First-principles data

Experimentally, WO3 (P21/c) has an electron mass of 0.9 m_e (298 K, approximate value). r2SCAN+D4 predicts that α-tungsten trioxide [P4/nmm, no. 129] (remark: or more) has a m*$_{e}$ along the heaviest axis of 50 m₀ and a hole effective mass in the heaviest direction of 50 m₀.

DFT-r2SCAN predicts that O$_{16}$Sn$_{3}$Sr$_{8}$Ti [Immm, no. 71] (remark: or more) has a m*$_{e}$ along the heaviest axis of 50 m₀.